one Li atom on free-standing monolayer h-BN with a six-atom hole (one ring) whose 6 rim atoms each carry one H by r2SCAN+rVV10 (remark: not checked against measurements) -> barrier to pass through the sheet from where it lands 0.49 eV
single In adatom on a free-standing pristine 1H-MoSe₂ monolayer by r2SCAN+rVV10 (remark: not checked against measurements) -> barrier to pass through the sheet from where it lands 4.84 eV